formula, space group, theory, theoretical band gap Eg [eV]
SmLaN2, P4/mmm, r2SCAN meta-GGA, 0.00